Task: estimate the DFT (r2SCAN) result for Ba2N3Ru (Cmce, no. 64).
Answer: unscreened plasma frequency 1.41 eV, Fermi velocity vF (rms) 1.78 ×10⁵ m/s, ρλ 48.3 ×10⁻¹⁶ Ω m², minimum plasma energy ħω_p 0.91 eV, highest plasma frequency ωp in any direction 1.95 eV and figure of merit ρλ along the optimal transport axis 28.1 ×10⁻¹⁶ Ω m²

Task: estimate the DFT (r2SCAN) result for L10 CoPd.
Answer: unscreened plasma frequency 6.91 eV, Fermi velocity vF (rms) 5.90 ×10⁵ m/s, ρλ 7.33 ×10⁻¹⁶ Ω m², minimum plasma energy ħω_p 6.64 eV, highest plasma frequency ωp in any direction 7.05 eV and figure of merit ρλ along the optimal transport axis 6.82 ×10⁻¹⁶ Ω m²

Q: What does DFT (r2SCAN) give for CuGa2LaPd4 (R-3m, no. 166)?
A: The unscreened plasma frequency is 4.70 eV, the Fermi velocity vF (rms) is 5.97 ×10⁵ m/s, the ρλ is 14.3 ×10⁻¹⁶ Ω m², the minimum plasma energy ħω_p is 3.75 eV, the highest plasma frequency ωp in any direction is 5.11 eV and the figure of merit ρλ along the optimal transport axis is 12.1 ×10⁻¹⁶ Ω m².

Task: estimate the DFT (r2SCAN) result for Ca3Ga2Zn2 (Pbcm, no. 57).
Answer: unscreened plasma frequency 1.62 eV, Fermi velocity vF (rms) 2.56 ×10⁵ m/s, ρλ 53.0 ×10⁻¹⁶ Ω m², minimum plasma energy ħω_p 1.33 eV, highest plasma frequency ωp in any direction 1.86 eV and figure of merit ρλ along the optimal transport axis 42.7 ×10⁻¹⁶ Ω m²

Q: What does DFT (r2SCAN) give for Pd2RhRu (R3m, no. 160)?
A: The unscreened plasma frequency is 6.19 eV, the Fermi velocity vF (rms) is 3.72 ×10⁵ m/s, the ρλ is 5.75 ×10⁻¹⁶ Ω m², the minimum plasma energy ħω_p is 5.59 eV, the highest plasma frequency ωp in any direction is 6.48 eV and the figure of merit ρλ along the optimal transport axis is 5.35 ×10⁻¹⁶ Ω m².

Task: estimate the DFT (r2SCAN) result for Ge2PdPt (P2_1/m, no. 11).
Answer: unscreened plasma frequency 4.74 eV, Fermi velocity vF (rms) 7.35 ×10⁵ m/s, ρλ 17.0 ×10⁻¹⁶ Ω m², minimum plasma energy ħω_p 4.15 eV, highest plasma frequency ωp in any direction 5.16 eV and figure of merit ρλ along the optimal transport axis 14.6 ×10⁻¹⁶ Ω m²

Task: estimate the DFT (r2SCAN) result for Ag11Ca3 (Immm, no. 71).
Answer: unscreened plasma frequency 4.98 eV, Fermi velocity vF (rms) 7.83 ×10⁵ m/s, ρλ 16.5 ×10⁻¹⁶ Ω m², minimum plasma energy ħω_p 4.85 eV, highest plasma frequency ωp in any direction 5.19 eV and figure of merit ρλ along the optimal transport axis 15.0 ×10⁻¹⁶ Ω m²

Task: estimate the DFT (r2SCAN) result for Ga5Ni13 (C2/m, no. 12).
Answer: unscreened plasma frequency 2.69 eV, Fermi velocity vF (rms) 2.20 ×10⁵ m/s, ρλ 17.2 ×10⁻¹⁶ Ω m², minimum plasma energy ħω_p 2.28 eV, highest plasma frequency ωp in any direction 2.94 eV and figure of merit ρλ along the optimal transport axis 14.4 ×10⁻¹⁶ Ω m²

Task: estimate the DFT (r2SCAN) result for Al5Ta3 (Cmmm, no. 65).
Answer: unscreened plasma frequency 4.41 eV, Fermi velocity vF (rms) 5.60 ×10⁵ m/s, ρλ 15.1 ×10⁻¹⁶ Ω m², minimum plasma energy ħω_p 4.14 eV, highest plasma frequency ωp in any direction 4.74 eV and figure of merit ρλ along the optimal transport axis 13.3 ×10⁻¹⁶ Ω m²

Q: What does DFT (r2SCAN) give for Ge3Ti2 (Cmce, no. 64)?
A: The unscreened plasma frequency is 2.43 eV, the Fermi velocity vF (rms) is 2.97 ×10⁵ m/s, the ρλ is 27.1 ×10⁻¹⁶ Ω m², the minimum plasma energy ħω_p is 1.62 eV, the highest plasma frequency ωp in any direction is 2.98 eV and the figure of merit ρλ along the optimal transport axis is 18.4 ×10⁻¹⁶ Ω m².

Q: What does DFT (r2SCAN) give for CeCo4B (P6/mmm)?
A: The unscreened plasma frequency is 2.95 eV, the Fermi velocity vF (rms) is 2.30 ×10⁵ m/s, the ρλ is 17.0 ×10⁻¹⁶ Ω m², the minimum plasma energy ħω_p is 2.35 eV, the highest plasma frequency ωp in any direction is 3.88 eV and the figure of merit ρλ along the optimal transport axis is 13.6 ×10⁻¹⁶ Ω m².

Task: estimate the DFT (r2SCAN) result for CuPd3Se6 (R3, no. 146).
Answer: unscreened plasma frequency 2.75 eV, Fermi velocity vF (rms) 3.42 ×10⁵ m/s, ρλ 23.7 ×10⁻¹⁶ Ω m², minimum plasma energy ħω_p 2.53 eV, highest plasma frequency ωp in any direction 2.86 eV and figure of merit ρλ along the optimal transport axis 21.8 ×10⁻¹⁶ Ω m²

Task: estimate the DFT (r2SCAN) result for Y2HfRh5Ga2 (P4/mbm).
Answer: unscreened plasma frequency 3.76 eV, Fermi velocity vF (rms) 5.16 ×10⁵ m/s, ρλ 18.8 ×10⁻¹⁶ Ω m², minimum plasma energy ħω_p 2.24 eV, highest plasma frequency ωp in any direction 5.69 eV and figure of merit ρλ along the optimal transport axis 8.41 ×10⁻¹⁶ Ω m²

Task: estimate the r2SCAN+rVV10 result for As3BiLa6P2 (C2/m, no. 12).
Answer: unscreened plasma frequency 0.81 eV, Fermi velocity vF (rms) 3.79 ×10⁵ m/s, ρλ 299 ×10⁻¹⁶ Ω m², minimum plasma energy ħω_p 0.74 eV, highest plasma frequency ωp in any direction 0.89 eV and figure of merit ρλ along the optimal transport axis 237 ×10⁻¹⁶ Ω m²

Task: estimate the DFT (r2SCAN) result for AlCaZn11 (C2/m, no. 12).
Answer: unscreened plasma frequency 5.61 eV, Fermi velocity vF (rms) 9.61 ×10⁵ m/s, ρλ 16.1 ×10⁻¹⁶ Ω m², minimum plasma energy ħω_p 4.80 eV, highest plasma frequency ωp in any direction 6.83 eV and figure of merit ρλ along the optimal transport axis 11.7 ×10⁻¹⁶ Ω m²

Q: What does DFT (r2SCAN) give for AgBa2Pt (P2_1/m, no. 11)?
A: The unscreened plasma frequency is 3.32 eV, the Fermi velocity vF (rms) is 5.01 ×10⁵ m/s, the ρλ is 23.7 ×10⁻¹⁶ Ω m², the minimum plasma energy ħω_p is 3.00 eV, the highest plasma frequency ωp in any direction is 3.59 eV and the figure of merit ρλ along the optimal transport axis is 21.5 ×10⁻¹⁶ Ω m².

Q: What does DFT (r2SCAN) give for Sc2TaRu3 (Cmmm)?
A: The unscreened plasma frequency is 5.09 eV, the Fermi velocity vF (rms) is 7.51 ×10⁵ m/s, the ρλ is 14.9 ×10⁻¹⁶ Ω m², the minimum plasma energy ħω_p is 4.97 eV, the highest plasma frequency ωp in any direction is 5.24 eV and the figure of merit ρλ along the optimal transport axis is 13.9 ×10⁻¹⁶ Ω m².

Task: estimate the DFT (r2SCAN) result for Ni7Ge2Si (I4/mmm).
Answer: unscreened plasma frequency 4.16 eV, Fermi velocity vF (rms) 4.28 ×10⁵ m/s, ρλ 12.7 ×10⁻¹⁶ Ω m², minimum plasma energy ħω_p 4.06 eV, highest plasma frequency ωp in any direction 4.35 eV and figure of merit ρλ along the optimal transport axis 10.9 ×10⁻¹⁶ Ω m²

Task: estimate the DFT (r2SCAN) result for CuMgNiZn (F-43m, no. 216).
Answer: unscreened plasma frequency 7.66 eV, Fermi velocity vF (rms) 8.61 ×10⁵ m/s and ρλ 7.31 ×10⁻¹⁶ Ω m²

Task: estimate the DFT (r2SCAN) result for Ni2SnU2 (P4/mbm, no. 127).
Answer: unscreened plasma frequency 1.77 eV, Fermi velocity vF (rms) 1.74 ×10⁵ m/s, ρλ 28.9 ×10⁻¹⁶ Ω m², minimum plasma energy ħω_p 1.67 eV, highest plasma frequency ωp in any direction 1.96 eV and figure of merit ρλ along the optimal transport axis 24.5 ×10⁻¹⁶ Ω m²

Q: What does DFT (r2SCAN) give for Ti2FeP (P21/m)?
A: The unscreened plasma frequency is 2.23 eV, the Fermi velocity vF (rms) is 2.16 ×10⁵ m/s, the ρλ is 22.9 ×10⁻¹⁶ Ω m², the minimum plasma energy ħω_p is 1.97 eV, the highest plasma frequency ωp in any direction is 2.40 eV and the figure of merit ρλ along the optimal transport axis is 20.5 ×10⁻¹⁶ Ω m².

Q: What does DFT (r2SCAN) give for Ca3In2Zn9 (Immm, no. 71)?
A: The unscreened plasma frequency is 4.91 eV, the Fermi velocity vF (rms) is 7.06 ×10⁵ m/s, the ρλ is 15.2 ×10⁻¹⁶ Ω m², the minimum plasma energy ħω_p is 4.43 eV, the highest plasma frequency ωp in any direction is 5.57 eV and the figure of merit ρλ along the optimal transport axis is 12.3 ×10⁻¹⁶ Ω m².

Task: estimate the DFT (r2SCAN) result for CaCo2RhSi2 (Imma, no. 74).
Answer: unscreened plasma frequency 3.47 eV, Fermi velocity vF (rms) 3.68 ×10⁵ m/s, ρλ 16.7 ×10⁻¹⁶ Ω m², minimum plasma energy ħω_p 2.08 eV, highest plasma frequency ωp in any direction 5.16 eV and figure of merit ρλ along the optimal transport axis 8.62 ×10⁻¹⁶ Ω m²

Task: estimate the DFT (r2SCAN) result for MgSn2Y2 (P4/mbm, no. 127).
Answer: unscreened plasma frequency 2.71 eV, Fermi velocity vF (rms) 4.97 ×10⁵ m/s, ρλ 34.7 ×10⁻¹⁶ Ω m², minimum plasma energy ħω_p 2.50 eV, highest plasma frequency ωp in any direction 3.08 eV and figure of merit ρλ along the optimal transport axis 26.3 ×10⁻¹⁶ Ω m²

Q: What does DFT (r2SCAN) give for CuHf4Zn3 (P4/mmm, no. 123)?
A: The unscreened plasma frequency is 2.30 eV, the Fermi velocity vF (rms) is 2.46 ×10⁵ m/s, the ρλ is 27.8 ×10⁻¹⁶ Ω m², the minimum plasma energy ħω_p is 1.59 eV, the highest plasma frequency ωp in any direction is 2.58 eV and the figure of merit ρλ along the optimal transport axis is 21.7 ×10⁻¹⁶ Ω m².

Q: What does DFT (r2SCAN) give for La3Pt2Ru (P4/mmm, no. 123)?
A: The unscreened plasma frequency is 4.08 eV, the Fermi velocity vF (rms) is 5.86 ×10⁵ m/s, the ρλ is 18.5 ×10⁻¹⁶ Ω m², the minimum plasma energy ħω_p is 3.71 eV, the highest plasma frequency ωp in any direction is 4.74 eV and the figure of merit ρλ along the optimal transport axis is 15.3 ×10⁻¹⁶ Ω m².

Q: What does DFT (r2SCAN) give for Pt2SbSnSr (P2_1/m, no. 11)?
A: The unscreened plasma frequency is 3.99 eV, the Fermi velocity vF (rms) is 5.86 ×10⁵ m/s, the ρλ is 20.0 ×10⁻¹⁶ Ω m², the minimum plasma energy ħω_p is 2.39 eV, the highest plasma frequency ωp in any direction is 4.78 eV and the figure of merit ρλ along the optimal transport axis is 14.1 ×10⁻¹⁶ Ω m².

Task: estimate the DFT (r2SCAN) result for Y2Cu4Zn5 (Immm).
Answer: unscreened plasma frequency 4.09 eV, Fermi velocity vF (rms) 4.98 ×10⁵ m/s, ρλ 15.6 ×10⁻¹⁶ Ω m², minimum plasma energy ħω_p 3.56 eV, highest plasma frequency ωp in any direction 4.55 eV and figure of merit ρλ along the optimal transport axis 13.3 ×10⁻¹⁶ Ω m²

Task: estimate the DFT (r2SCAN) result for Y3Au8Al3 (C2/m).
Answer: unscreened plasma frequency 3.83 eV, Fermi velocity vF (rms) 5.20 ×10⁵ m/s, ρλ 18.7 ×10⁻¹⁶ Ω m², minimum plasma energy ħω_p 3.16 eV, highest plasma frequency ωp in any direction 4.67 eV and figure of merit ρλ along the optimal transport axis 12.7 ×10⁻¹⁶ Ω m²

Task: estimate the DFT (r2SCAN) result for AuSbTi6 (Pm-3, no. 200).
Answer: unscreened plasma frequency 2.51 eV, Fermi velocity vF (rms) 2.46 ×10⁵ m/s and ρλ 20.0 ×10⁻¹⁶ Ω m²

Task: estimate the DFT (r2SCAN) result for BeKS3Ti (Cmcm, no. 63).
Answer: unscreened plasma frequency 0.31 eV, Fermi velocity vF (rms) 1.00 ×10⁵ m/s, ρλ 600 ×10⁻¹⁶ Ω m², minimum plasma energy ħω_p 0.08 eV, highest plasma frequency ωp in any direction 0.47 eV and figure of merit ρλ along the optimal transport axis 283 ×10⁻¹⁶ Ω m²

Q: What does DFT (r2SCAN) give for Sr2CuS3 (Immm)?
A: The unscreened plasma frequency is 2.44 eV, the Fermi velocity vF (rms) is 6.97 ×10⁵ m/s, the ρλ is 57.5 ×10⁻¹⁶ Ω m², the minimum plasma energy ħω_p is 0.32 eV, the highest plasma frequency ωp in any direction is 4.13 eV and the figure of merit ρλ along the optimal transport axis is 20.1 ×10⁻¹⁶ Ω m².